First-principles data

* IrCoGa₂ (space group P4/mmm, #123), (110) slab, 6.3-Å-thick slab: LDA magnetic moment 0.12 μB/atom
* CuMnBiSe₃ (space group P2₁/m, #11), (010) slab, 7.9-Å-thick slab: r2SCAN+rVV10 (remark: not the ground state) magnetic moment 0.83 μB/atom
* MnSnSe4 (space group P-1): r2SCAN+rVV10 magnetic moment 0.49 μB/atom
* NaCl-type plutonium monobismuthide, (110) slab, 8.9-Å-thick slab: LDA (remark: not the ground state) magnetic moment 2.57 μB/atom
* KUF₆ (space group R3̄, #148), (112̄0) slab, 7.7-Å-thick slab: r²SCAN magnetic moment 0.12 μB/atom
* FeCoSi, (010)-cut slab, around 7 angstroms thick, outermost cobalt swapped out for zirconium: r²SCAN (remark: doubtful) magnetic moment 0.79 μB/atom
* Co₃SiGe₂ (space group P3̄m1, #164): MS2 magnetic moment 0.45 μB/atom
* RhNi₃ (space group Pm3̄m, #221): r²SCAN magnetic moment 0.85 μB/atom
* Co₅Pd (space group P3̄m1, #164), (101̄0) slab, 6.6-Å-thick slab: LDA magnetic moment 1.51 μB/atom
* Bi2InSbTe6, (010) film, about 10 Å thick (on the ordered crystal's own axes), with V for the outermost Sb: MGGAC magnetic moment 0.21 μB/atom
* Mn₃IrSi (space group P2₁3, #198), (001) slab, 12.5-Å-thick slab: PBEsol (remark: doubtful) magnetic moment 0.94 μB/atom
* NpS₂ (space group P4/nmm, #129), (001) slab, 7.5-Å-thick slab: LDA magnetic moment 1.17 μB/atom
* RuPdPtO6 (space group P312): r2SCAN+rVV10+SOC magnetic moment 0.22 μB/atom
* IrNi5 (space group P-62m), (10-10) surface, 7.5 Å film: HSE03 magnetic moment 0.91 μB/atom
* potassium tetrachloroferrate(III) (space group P2₁/c, #14): r2SCAN+rVV10 magnetic moment 0.83 μB/atom
* TaMn2Fe2Cd (space group C2): AM05 magnetic moment 0.76 μB/atom
* Hf2TiCrC4 (space group C2/m), (010) surface, 7.8 Å film: PBEsol magnetic moment 0.00 μB/atom
* CoPd₂ (space group Immm, #71), (001) slab, 12.1-Å-thick slab: PBEsol magnetic moment 0.91 μB/atom
* Ir₅RhCo₁₀ (space group C222, #21): r²SCAN magnetic moment 1.51 μB/atom
* CoPdNi₂ (space group P6̄m2, #187), (112̄0) slab, 5.1-Å-thick slab: PBEsol magnetic moment 0.88 μB/atom
* blossite (copper pyrovanadate): HSE06 (remark: not the ground state) magnetic moment 0.18 μB/atom
* Fe₂Co₅Ni₂Pd₃ (space group C2/m, #12): r²SCAN magnetic moment 1.50 μB/atom
* PdCo2NiGe2 (space group P3m1), (11-20) surface, 6.0 Å film: optB86b-vdW magnetic moment 0.24 μB/atom
* TiCo₂Sn (space group P4/mmm, #123), (110) slab, 4.3-Å-thick slab: LDA magnetic moment 0.00 μB/atom
* Ba6Ru2N6O (space group R-3): r²SCAN magnetic moment 0.14 μB/atom
* Tl2MnSnTe4 (space group I-42m): r²SCAN (remark: not the ground state) magnetic moment 0.62 μB/atom
* Rh₄Ni₅ (space group I4/mmm, #139), (100) slab, 11.6-Å-thick slab: r²SCAN magnetic moment 0.95 μB/atom
* Fe₂Te (space group P3̄m1, #164), free-standing 2D crystal, 1-layer slab: HSE12s magnetic moment 2.00 μB/atom
* Fe₄CoPd₂Ni (space group P4/mmm, #123): r²SCAN magnetic moment 1.83 μB/atom
* MnSnSb2O8 (space group Cmmm), (010) surface, 3.4 Å film: LDA (remark: not the ground state) magnetic moment 0.27 μB/atom
* Fe₂Co₃Ni₄ (space group C2/m, #12): PBEsol magnetic moment 1.39 μB/atom
* MnPt3Cu (space group Cmcm), (001) surface, 3.9 Å film: HSE12s (remark: not the ground state) magnetic moment 1.10 μB/atom